First-principles data

Compound, Space group, System, Theory, Remark, Result
PbZrO2I2, "P4mm, no. 99", -, PBE+D3(BJ), -, hole mass (harmonic mean over directions) 0.569 m_e
Mo2Ag2Cu intermetallic, "I4mm, no. 107", +2.25% shear strain between [100] and [001], EAM (force field), doubtful: it relaxed to a cell whose proportions differ from the given one's by over 8%, energy relative to the unstrained cell 1.572 meV/atom; shear stress 1.357 GPa
scandium tantalum chloride (ScTaCl8), "P2, no. 3", -, PBE, doubtful, hole mass (harmonic mean over directions) 2.136 m_e
barium strontium niobium oxide (Ba3SrNb2O9), "P63/mmc, no. 194", at 2 GPa, WC, -, electron effective mass 1.48 electron masses
scandium lutetium aluminum oxide (ScLuAl2O6), "Pmma, no. 51", -, PBE, -, lattice constant a 7.493 Å; lattice constant b 5.187 Å; lattice constant c 5.118 Å; density 6.175 g/cm³; mean distance to the nearest neighbour 1.942 Å; shortest distance from O to its first shell of neighbours 1.877 Å
ordered TaSi0.5Ge0.5, "Pmmm, no. 47", -, PET-OMAD-S (machine-learned potential), -, lowest optical phonon at the zone centre (negative if imaginary) -103.5 cm⁻¹
ordered Hf0.5Zr0.5SnSe4, "C2, no. 5", "-3% biaxial strain in the (010) plane, other dimensions held", PBE, -, electron effective mass 0.58 electron masses
copper(I) iodide, -, nanosheet, PET-OMat-S (machine-learned potential), -, formation energy -0.3 eV per atom
ZrTiSn2Se8, -, "sheet, on the lattice of ZrTiSn2S8", LDA, doubtful: the gap is so narrow that the bands may be crossed or inverted, calculated smallest direct gap 0.260 eV
BiSbTe3, -, nanosheet, SCAN, -, electron affinity 4.4 eV
Pt2Pb7Sn intermetallic, "Cm, no. 8", -0.5% biaxial strain in the (001) plane, PBEsol, -, lattice constant a 9.361 Å; lattice constant b 9.345 Å; lattice constant c 6.006 Å; density 12.39 g/cm³; mean distance to the nearest neighbour 2.856 Å; shortest distance from Pt to its first shell of neighbours 2.742 Å
W3Ta4 intermetallic, "R-3m, no. 166", -, EAM (force field), doubtful: it relaxed to a cell whose proportions differ from the given one's by over 8%, volume 18 Å³ per atom
TiSi2O6, C2, -, r2SCAN, -, static dielectric constant 5
tantalum tungsten carbide (TaWC2), "P-6m2, no. 187", -, PBE, -, volume 13 Å³ per atom
PbSnPF, Amm2, -, PBEsol, -, lattice constant a 3.750 Å; lattice constant b 3.742 Å; lattice constant c 12.72 Å; density 6.995 g/cm³; mean distance to the nearest neighbour 2.614 Å; shortest distance from P to its first shell of neighbours 2.499 Å
Sr2FeI6, Fm-3m, -, SevenNet-l3i5 (machine-learned potential), -, volume 35 Å³ per atom
Sc3BAl2N6, "Amm2, no. 38", -, HSE06, -, calculated smallest direct gap 2.255 eV
Sc3NTe3, "P-62m, no. 189", -, PBEsol, -, formation energy -1.2 eV per atom
lanthanum tantalate, "I-4m2, no. 119", +0.5% uniaxial strain along [110], HSE06@PBE, -, calculated smallest direct gap 4.800 eV
Sr2RuTaO6, P4/mmm, -, SCAN, -, magnetic moment 0.1 μB per atom
MgZn5O6, P3m1, -, PBE+D3(BJ), -, volume 12 Å³ per atom
AlB2P3, "P3m1, no. 156", +0.5% uniaxial strain along [0001], GLLB-SC, -, calculated band gap 0.6 eV
indium monosulfide, -, "nanosheet, -1.5% biaxial strain in its plane", PBE0@PBE, -, calculated band gap 3.7 eV
SnSi5C6, "P3m1, no. 156", -, PBE, -, hole mass (harmonic mean over directions) 0.619 m_e